Simulation summary

At the DFT (r2SCAN) level, Y2Au4Zn (C2/m) shows a nearest neighbours (Au–Zn) of 2.53 Å, a nearest neighbours (Au–Au) of 2.83 Å and a nearest neighbours (Y–Au) of 2.90 Å.

At the DFT (r2SCAN) level, La2 Mg1 Ru2 (C2/c) shows a nearest neighbours (La–Ru) of 2.45 Å and a nearest neighbours (Mg–Ru) of 2.75 Å.

At the r2SCAN+rVV10 level, Sn4Sb3 (R-3m) shows a nearest neighbours (Sn–Sb) of 2.96 Å.

According to DFT (r2SCAN), V11Fe (Immm) has a nearest neighbours (V–Fe) of 2.53 Å and a nearest neighbours (V–V) of 2.56 Å.

At the DFT (r2SCAN) level, Cr2 Ir9 Ru1 (P4/mmm) shows a nearest neighbours (Cr–Ir) of 2.67 Å, a nearest neighbours (Ir–Ir) of 2.70 Å and a nearest neighbours (Ru–Ir) of 2.70 Å.

At the r2SCAN+rVV10 level, gamma-glycine (C2H5O2N) shows a nearest neighbours (H–N) of 1.03 Å, a nearest neighbours (C–H) of 1.09 Å and a nearest neighbours (C–O) of 1.25 Å.

According to r2SCAN+rVV10, Bi1 Ge2 La6 Te3 (C2/m) has a nearest neighbours (La–Ge) of 3.05 Å, a nearest neighbours (La–Bi) of 3.22 Å and a nearest neighbours (La–Te) of 3.23 Å.

According to r2SCAN+rVV10, C10H8FNO2S (P-1) has a nearest neighbours (C–H) of 1.08 Å, a nearest neighbours (C–N) of 1.16 Å, a nearest neighbours (C–F) of 1.36 Å, a nearest neighbours (C–C) of 1.39 Å and a nearest neighbours (O–S) of 1.44 Å.

At the DFT (r2SCAN) level, Al2 Os3 Si3 (P-1) shows a nearest neighbours (Os–Si) of 2.34 Å and a nearest neighbours (Os–Al) of 2.49 Å.

According to DFT (r2SCAN), Ti2FeIr2AuAl2 (P-4m2) has a nearest neighbours (Ti–Fe) of 2.59 Å, a nearest neighbours (Ti–Ir) of 2.59 Å, a nearest neighbours (Fe–Al) of 2.62 Å, a nearest neighbours (Ir–Al) of 2.62 Å and a nearest neighbours (Au–Al) of 2.70 Å.

According to DFT (r2SCAN), Hf1 Li3 Mn2 Se6 (C2/m) has a nearest neighbours (Hf–Se) of 2.66 Å, a nearest neighbours (Mn–Se) of 2.66 Å and a nearest neighbours (Li–Se) of 2.75 Å.

At the DFT (r2SCAN) level, Co2 Hf1 In1 (P4/mmm) shows a nearest neighbours (Co–Hf) of 2.68 Å and a nearest neighbours (Co–In) of 2.78 Å.